* gas-phase reaction W(iBu)Cl5 → WCl5 + iBu: PBE0-D3(BJ) length of the W-C bond to the dissociating ligand before dissociation 2.177 Å, total Wiberg-Mayer bond order to the dissociating ligand 0.79, relaxed force constant of the bond that breaks 159 N/m, q_Bader(leaving ligand) in the reactant -0.03 e, vertical bond dissociation energy, electronic energy only 240 kJ mol⁻¹
* gas-phase reaction W(tBu)Cl5 → WCl5 + tBu: PBE0-D3(BJ) length of the W-C bond to the dissociating ligand before dissociation 2.220 Å, total Wiberg-Mayer bond order to the dissociating ligand 0.76, relaxed force constant of the bond that breaks 135 N/m, q_Bader(leaving ligand) in the reactant -0.08 e, vertical bond dissociation energy, electronic energy only 212 kJ mol⁻¹
* gas-phase reaction W(C6H6)(CO)3 → W(CO)3 + C6H6: PBE0-D3(BJ) length of the W-C bond to the dissociating ligand before dissociation 2.327 Å, total Wiberg-Mayer bond order to the dissociating ligand 1.62, q_Bader(leaving ligand) in the reactant -0.27 e, vertical bond dissociation energy, electronic energy only 357 kJ mol⁻¹